- CuCl (110) surface, reaction Cu* + Cl* + CH3SH(g) → Cu(SCH3)* + HCl(g) at a top Cu atom (originally bonded to 3 Cl), A = 1.60 nm² per surface cell: rev-vdW-DF2//r2SCAN+rVV10 (remark: not checked against measurements; the whole slab distorted, so it may not be the real surface) reaction energy of the ligand's uptake -0.48 eV
- beta-Ga2O3 (010) (clean surface), surface O atom (bonded to 4 Ga; 1.6 Å below the adsorbate-free surface's top heavy atom) beside intact adsorbed MoF6, adsorption density 0.73 nm⁻²: r2SCAN on r2SCAN+rVV10 geometries (remark: the surface is metastable, as it has a lower form; partly dissociated, with a bond stretched by over 18%; at best metastable, as a reacted form is lower; a bond of the surface opens) Bader charge of O (ground state) -1.31 e, Bader charge of O (with the core hole, counting its charge) -0.82 e
- I-adsorbed InP(110) (θ = 1.4 I/nm², initially adsorbate-free surface), reaction 1/2 I2(g) → I(surface), A = 1.47 nm² per surface cell: r2SCAN+rVV10 (remark: this method missed its lab check on metals) mean reaction energy (from zero up to this coverage) -1.19 eV
- SiH2Br(a) → SiHBr(a) + H(a) on the Si-terminated (110) face of Mo5Si3: optB88-vdW//rev-vdW-DF2 (remark: not checked against measurements) reaction energy (each species adsorbed separately) -0.08 eV